DFT results

AlCdNO in Pmc21, no. 26 by LDA => mean electron mass 0.22 m_e
AgCsSe2Zn in Cmme, no. 67 by PBEsol => lowest optical phonon at the zone centre (negative if imaginary) 23.25 cm⁻¹
rock-salt lithium chloride by LDA => static permittivity 10.4; vs measured: static permittivity = 12 (NaCl type, infrared reflectivity oscillator fit)
Cd6Hg2S7Se in P3m1, no. 156 by SCAN+rVV10 => mean electron mass 0.09 m_e
PtSSe in P63mc, no. 186 by LAK (remark: doubtful: it includes the strain energy of another functional's geometry) => energy of formation -0.44 eV/atom
C28H32CdO9 in C2, no. 5, under 3 GPa pressure by rVV10 => computed band gap 2.60 eV
AcBiCd2O6 in R3, no. 146, R3-type order, 50% pairs of dissimilar atoms by HSE06 => volume 14.6 Å³/atom
Ca6In2O in Fm-3m, no. 225, biaxial ε∥ = +1%, (110) plane by HSE03 => density of states within about 0.2 eV of the Fermi level 0.928 states/eV per atom, energy relative to the unstrained cell 1.312 meV/atom, mean in-plane stress, positive in tension 0.745 GPa
B2 CuTi in Pm-3m, no. 221 by EAM (force field) (remark: without LO-TO splitting) => top optical phonon 253 cm-1
CGe5HfSi5 in P3m1, no. 156 by PET-OMat-S (machine-learned potential) => energy of formation 0.30 eV/atom
BaCa2AlO4F in I4/mcm by PBEsol => volume 13.2 Å³/atom
MgSc2GeO6 in R3, on the lattice of MgSc2HfO6 by PBEsol => bulk modulus 116 GPa